HSE run on KCaClBr2 (space group Cmcm), (110) surface, film thickness 12.1 Å finished: γ_surf = 0.3 J/m2